With DFT-PBEsol, we obtain for HfCo5NiGe6 [Cmm2] (+1.5% uniaxial strain along [100]) a lattice constant a of 5.079 Å, a lattice constant b of 8.575 Å, a lattice constant c of 7.680 Å, a density of 9.608 g/cm³, a mean distance to the nearest neighbour of 2.423 Å and a shortest distance from Ge to its first shell of neighbours of 2.391 Å.

With DFT-PBE, we obtain for PbSnO2 [R3m, no. 160] (-1.5% biaxial strain in the (0001) plane) an energy relative to the unstrained cell of 2.817 meV/atom and a mean in-plane stress, positive in tension of -1.562 GPa.

Calculations on ZnCu3S4 [P4mm] with r2SCAN+rVV10 yield a density of states within about 0.2 eV of the Fermi level of 0.347 states/eV per atom.

Calculations on SnSiO4 [F-43m] (at 1.5 GPa) with DFT-PBEsol yield a lattice constant a of 8.105 Å, a density of 2.629 g/cm³, a mean distance to the nearest neighbour of 1.663 Å, a shortest distance from O to its first shell of neighbours of 1.617 Å, a longest distance from O to its first shell of neighbours of 1.617 Å and a change in volume of -1.318 %.